Calculated properties

According to PBEsol, trigonal MgGeN2 [P3m1, trigonal] (remark: doubtful) has an E_form of -0.5 eV/atom.

According to LAK, trigonal ScYO3 [P3m1, trigonal] has an E_form of -3.8 eV/atom.

At the LDA level, orthorhombic PdCa2O3 [Immm, orthorhombic] shows an E_form of -2.6 eV/atom.

According to SevenNet-0 (machine-learned potential), trigonal Sc2Ge2O5 [P-3m1, trigonal] (remark: doubtful: it includes the strain energy of another functional's geometry) has an E_form of -2.1 eV/atom.

At the LDA level, tetragonal PtCoSi4 [P4/mmm, tetragonal] shows an E_form of -0.6 eV/atom.

According to SevenNet-l3i5 (machine-learned potential), rhombohedral GeSb2O6 [R3, rhombohedral] has an E_form of -1.2 eV/atom.

At the PET-OMAD-S (machine-learned potential) level, B2 AlPd shows an E_form of -0.9 eV/atom. Measurements on AlPd (phase not stated) find a formation enthalpy of -180 kJ/mol.

At the r2SCAN+rVV10 level, monoclinic SbAlP2 [Cm, monoclinic] shows an E_form of -0.2 eV/atom.

At the WC level, CSi9 [R3m] shows an E_form of 0.2 eV/atom.

At the LDA level, rhombohedral SnHgSe2 [R-3m, rhombohedral] (remark: doubtful: it includes the strain energy of another functional's geometry) shows an E_form of -0.3 eV/atom.

At the PET-OMat-S (machine-learned potential) level, trigonal Mo2Nb3WC3 [P3m1, trigonal] shows an E_form of -0.3 eV/atom.

According to PET-OMat-S (machine-learned potential), monoclinic VHfCr4C4 [C2/m, monoclinic] has an E_form of -0.2 eV/atom.